{"compound": "Be3Te2Se", "space_group": "Cmc21, no. 36", "system": "temperature: 300, carriers: holes, doping: 19", "method": "AMSET in r²SCAN with spin-orbit coupling", "hole mobility at 300 K (AMSET) [cm²/Vs]": 324, "AMSET thermopower at 300 K for 10¹⁹ cm⁻³ hole doping [μV K⁻¹]": 220, "AMSET power factor S²σ at optimal hole doping at 300 K [μW/(cm K²)]": 12.4}